revPBE run on LuAlTa2O8 (P2) finished: harmonic mean of the directional hole effective masses = 1.918 m_e
GGA-PBE run on Sr2MgWO6 (I4/m), +0.5% uniaxial strain along [001] (remark: doubtful) finished: harmonic mean of the directional hole effective masses = 1.935 m_e
GGA-PBE run on monoclinic NaOH (P21/m) (remark: doubtful) finished: harmonic mean of the directional hole effective masses = 1.401 m_e
GGA-PBEsol run on zinc-blende gallium phosphide (F4̄3m) finished: harmonic mean of the directional hole effective masses = 0.207 m_e, VRH shear modulus G = 53.23 GPa, aggregate Young's modulus Y (VRH) = 132.0 GPa, c11 = 134.5 GPa, c12 = 59.62 GPa; vs measured: hole mass = 0.5 m_e (298 K), shear modulus = 56 GPa (polycrystal, 298 K), Young's modulus = 142 GPa, C11 = 141.2 GPa (cubic ZnS structure), C12 = 63 GPa (293 K)
GGA-PBE run on ordered Mg₀.₇₅Zn₀.₂₅O (R3̄m), under biaxial strain of -1% in the (0001) plane finished: harmonic mean of the directional hole effective masses = 1.109 m_e, E(ε) − E(0) = 2.416 meV/atom, average of the two in-plane principal stresses (tension taken as positive) = -3.736 GPa
GGA-PBEsol run on SnGeHf2O6, sheet, +1% biaxial strain in its plane finished: harmonic mean of the directional hole effective masses = 1.280 m_e, E(ε) − E(0) = 1.896 meV/atom, average in-plane stress σ_2D (+ tensile, − compressive) = 1.423 N/m
LDA run on Zn5SSe3Te (Imm2) (remark: doubtful) finished: harmonic mean of the directional hole effective masses = 0.204 m_e
GFN1-xTB (tight binding) run on ordered Sn₀.₂Si₀.₈C (R3m) finished: harmonic mean of the directional hole effective masses = 1.155 m_e
WC run on MgCdZnO₃ (P3m1), uniaxial strain ∥ [11̄00]: +0.75% (remark: doubtful) finished: harmonic mean of the directional hole effective masses = 1.095 m_e
PBE+SOC run on ordered GaSe₀.₅S₀.₅, two-dimensional structure, in-plane ε_xx = ε_yy = +1% (remark: doubtful) finished: harmonic mean of the directional hole effective masses = 2.418 m_e
rSCAN run on SnSiO4 (P63) finished: harmonic mean of the directional hole effective masses = 3.008 m_e
r²SCAN run on Na2CrO4 (Cmcm) finished: harmonic mean of the directional hole effective masses = 3.283 m_e
rev-vdW-DF2 run on Ge4SSe3 (Pm), +2.4% biaxial strain in the (001) plane finished: harmonic mean of the directional hole effective masses = 0.555 m_e, E(ε) − E(0) = 6.973 meV/atom, average of the two in-plane principal stresses (tension taken as positive) = 1.995 GPa
r²SCAN run on W₃S₄Se₂, two-dimensional structure, in-plane ε_xx = ε_yy = +2.4% finished: harmonic mean of the directional hole effective masses = 1.543 m_e, E(ε) − E(0) = 18.07 meV/atom, average in-plane stress σ_2D (+ tensile, − compressive) = 3.907 N/m
r2SCAN+rVV10 run on Hf₂Zr₂SnS₁₀ (P3̄m1), under biaxial strain of +1.5% in the (0001) plane finished: harmonic mean of the directional hole effective masses = 0.680 m_e
revTPSS run on SrHfN₂ (P4/nmm), at 20 GPa finished: harmonic mean of the directional hole effective masses = 0.449 m_e
LDA run on indium monosulfide, two-dimensional structure, in-plane ε_xx = ε_yy = +1% finished: harmonic mean of the directional hole effective masses = 0.506 m_e, E(ε) − E(0) = 1.157 meV/atom, average in-plane stress σ_2D (+ tensile, − compressive) = 0.392 N/m
GGA-PBE run on Mg₂LaTe₃F (P6̄m2) finished: harmonic mean of the directional hole effective masses = 0.435 m_e
GGA-PBEsol run on Sn3GeS8, sheet, +3% uniaxial strain along a shortest lattice vector, other dimensions held (remark: doubtful) finished: harmonic mean of the directional hole effective masses = 0.572 m_e
GLLB-SC run on SnGeSSe, sheet, -1% uniaxial strain along a shortest lattice vector finished: harmonic mean of the directional hole effective masses = 0.189 m_e
PBE+D3 run on In4AlN5 (C2/m), +1% biaxial strain in the (001) plane (remark: doubtful) finished: harmonic mean of the directional hole effective masses = 0.613 m_e
RPBE run on zinc sulfide (P3m1), uniaxial strain ∥ [0001]: -2.4% finished: harmonic mean of the directional hole effective masses = 0.420 m_e; vs measured: unstrained ZnS (phase not stated): hole mass = 0.58 m_e
GGA-PBE run on ordered ScIn₀.₅Al₀.₅O₃ (R3), under biaxial strain of +1% in the (0001) plane (remark: doubtful) finished: harmonic mean of the directional hole effective masses = 1.387 m_e
GGA-PBEsol run on ordered Sn₀.₅Ge₀.₂₅Si₀.₂₅O₂ (I4̄) (remark: doubtful) finished: harmonic mean of the directional hole effective masses = 8.770 m_e